Computed values

InLiMg2Te4 (I-42m), start: r²SCAN by G₀W₀@r2SCAN => smallest direct quasiparticle gap from G0W0 on top of r2SCAN 3.28 eV, difference between the direct and fundamental band gaps (G0W0 from r2SCAN) 0.00 eV
Ba5Si4O8Cl10 (P-3m1) by r2SCAN meta-GGA => net spin moment 0.0 μB per atom
Gd2O5Si (P21/c) by r2SCAN meta-GGA => mean atomic volume 13 Å^3/atom
F2GdKO (Pnma) by HSE06 hybrid DFT => theoretical E_gap 4.5 eV
Hf2Sb3Zn (P-4m2) by r2SCAN meta-GGA => theoretical E_gap 0.0 eV
Ba3InO (Pm-3m) by r2SCAN meta-GGA => formation energy per atom -1.4 eV atom⁻¹
epsilon-CoSi, Sn in dilute solid solution by r2SCAN meta-GGA => solution energy of Sn on the Si site 1.77 eV, ΔH_sol(Sn on Si site) at saturation 1.77 eV, change in supercell volume on replacing one silicon atom with tin 9.7 Å^3
Cu10Li12Te11 (P1) by r2SCAN+rVV10 => mean atomic volume 19 Å^3/atom
BeGaSiN3 (Cc) by HSE06 hybrid DFT => net spin moment 0.0 μB per atom
ScSbO4 (I41md) by r2SCAN+rVV10 => net spin moment 0.0 μB per atom
CaLuO4Y (Pnma) by r2SCAN meta-GGA => mean atomic volume 14 Å^3/atom
(001) GdLi2NO3Si surface (Cm) by r2SCAN meta-GGA => E_surf 1.2 J/m2
ordered Mg0.5Hg0.5SiO3 (C2/c) by DD-RSH-CAM with spin-orbit coupling => theoretical E_gap 5.7 eV
O11S4 (P1) by r2SCAN+rVV10 => self-trapping energy for holes 0.88 eV, depth of the hole polaron level 1.84 eV
Mn3Sb2Sn (P63/mmc) by r2SCAN meta-GGA => largest site-resolved magnetic moment 3.92 Bohr magnetons, net magnetization 0.98 T, unsigned degree of spin polarisation at E_F 26 %, magnetic energy difference ΔE = E_other − E_FM (lowest-energy other order) 46 meV per magnetic atom
Cs2F9Nb3 (C2/m) by r2SCAN+rVV10 => net spin moment 0.0 μB per atom
Be4ZrN4 (C2/c) by HSE06 hybrid DFT => valence-band N_v*K* at the HSE06 level 1.2, HSE06 hole effective mass along the lightest direction 0.47 mₑ, m_h* in the heaviest direction (HSE06) 2.04 mₑ, smallest HSE06-calculated vertical energy distance from the hole band to the next band near the VB edge 0.15 eV, assured hole complexity factor calculated with the HSE06 hybrid functional 1.2, assured valence-band density of states effective mass at the HSE06 level 0.97 mₑ
BiIn2S6Sb (Pmn21) by HSE06 hybrid DFT => theoretical E_gap 2.1 eV
BaF6Pb (R-3), point defect Na_i by r2SCAN meta-GGA (remark: may include the filling of a band) => interstitial sodium binding energy 2.05 eV, single-Na insertion potential 2.05 V
CoNi3Te8 (P-3m1) by r2SCAN+rVV10 => mean atomic volume 23 Å^3/atom
LiNNi (Pmc21) by r2SCAN meta-GGA => largest site-resolved magnetic moment 0.83 Bohr magnetons, net magnetization 0.00 T, magnetic energy difference ΔE = E_other − E_FM (lowest-energy other order) -93 meV per magnetic atom
NaCaGeTeSe2 (C2/m) by r2SCAN+rVV10 => mean atomic volume 28 Å^3/atom
Bi2Sr5Te2 (R3), point defect Va_Te^{×}, Te-rich by r2SCAN+rVV10 => formation enthalpy 4.5 eV
LiSr2CuAs2 (Pmmn) by r2SCAN+rVV10 => shear modulus of elasticity 42 GPa, Young's modulus 99 GPa
perovskite IrO3Sr (Pnma) by r2SCAN meta-GGA => Wulff shape elongation 1.16, Wulff shape flatness 1.06, relative area of the most exposed facet family in the Wulff construction 28 %, average surface energy γ_avg of the Wulff particle 1.16 J/m2, 5 nm particle formation energy -1.683 eV atom⁻¹, Wadell sphericity of the Wulff polyhedron 0.95
BeHgTe2 (I-42d), point defect H_i by r2SCAN+rVV10, against HSE06's band edges => donor ionization energy 0.96 eV, defect acceptor level above the valence band edge 0.94 eV, depth ΔE of the deepest defect level from the closer of E_c and E_v 0.94 eV, formation energy of H_i⁺ at the VBM 1.11 eV
N4TaY3 (C2/c) by r2SCAN meta-GGA => formation energy per atom -1.8 eV atom⁻¹
Ba3Hf5O13 (Pmma) by r2SCAN meta-GGA => shear modulus of elasticity 84 GPa, Young's modulus 218 GPa
(011) Ir2PRu2Si3 surface (P21/c) by r2SCAN meta-GGA => vacuum work function 5.1 eV
BiLa3O6 (Ia-3) by HSE06 hybrid DFT => theoretical direct band gap 3.66 eV, theoretical SOC-corrected band gap 3.22 eV, ρ 6.67 g/cm^3, E_hull (compound itself excluded from the hull) 53 meV atom⁻¹
Ni2Si2Y (I4/mmm) by r2SCAN meta-GGA => net spin moment 0.0 μB per atom
PbGd4Se3 (R-3m) by r2SCAN+rVV10 => net spin moment 0.0 μB per atom